DFT results

We ran r2SCAN on a Si dangling bond (backed by three Si) with added CH3 near the interface of HfO2 on Si(001) (0.6 Å into the Si from interface 1, the upper (001) face of Si against HfO2) (remark: one site in one model; its depth differs with its charge; this method missed its lab check) and found that its equilibrium C-H bond length, charge state 0 is 1.092 angstrom, its harmonic C-H stretch frequency at charge 0 is 3056 cm⁻¹, its fundamental C-H stretch frequency (anharmonic), charge state 0 is 2930 cm⁻¹, its harmonic C–²H stretching frequency, charge state 0 is 2243 cm⁻¹ and its anharmonic C-D LVM wavenumber, q = 0 is 2175 cm⁻¹.

We ran r2SCAN on an O atom (of a hydroxyl; neighbours Zn at 2.04 Å (which has 5 O), Zn at 2.10 Å (4 O), Zn at 2.15 Å (4 O), In at 2.63 Å (4 O); H at 0.988 Å; 0.99 Å from the defect) at interstitial H (charge -1; as a hydroxyl; nearest metals Zn at 2.3 Å, Zn at 2.4 Å, Zn at 2.5 Å, Zn at 2.5 Å and Zn at 2.5 Å) in amorphous indium zinc oxide with an atomic In:Zn ratio of 1:3 (remark: not checked against measurements; a learned potential made the glass; it may ionize in a larger cell; metals trap two of the electrons, and in HSE06 such forms are almost never as stable as charge +1; without the cell's charged background, about 0.2 eV higher per unit of positive charge; with the core hole its sign may differ) and found that its initial-state chemical shift of the O 1s binding energy from its mean in the defect-free film is 1.00 eV and its initial-state O 1s core-level shift (CLS) from the same atom's binding energy in the pristine structure is 0.57 eV.

When an isolated Zr adatom at the A-type step (square microfacet) of Pt(111) is calculated with transition-state theory on r2SCAN+rVV10 with PBEsol's prefactor (remark: this method missed its lab check on barriers; the adatom is metastable, as it's lower once it enters or rearranges the surface; the slab's magnetism may be an artefact), the hopping rate per path along the step edge, at its foot, at 25 °C is 3.4 s⁻¹, the hopping rate per path along the step edge, at its foot, at 100 °C is 900 s⁻¹, the hopping rate per path along the step edge, at its foot, at 250 °C is 530000 s⁻¹ and the hopping rate per path along the step edge, at its foot, at 400 °C is 1.8e+07 s⁻¹.

We ran rev-vdW-DF2 on an ordered monolayer of the thiol C18H38S (R-SH → RS* + ½ H2, R = octadecyl) on bare ZrN(100) (3.82 molecules per nm², 2 per cell) (remark: this kind of calculation missed its lab check) and found that its SAM thickness (uncoated surface's top atom to molecules' top atom, H atoms excluded) is 17.2 angstrom.